IrCrTa$_{2}$ [#123]; BEEF-vdW; volume per atom: 16 Å3/atom
W$_{5}$Ta [#65], -1.2% uniaxial strain along [001]; SevenNet-l3i5 (machine-learned potential); volume per atom: 16 Å3/atom
GaCdSbSe [#160]; MS-PBEl; volume per atom: 29 Å3/atom
Al$_{2}$NP [#160], at 5 GPa; SevenNet-l3i5 (machine-learned potential); volume per atom: 14 Å3/atom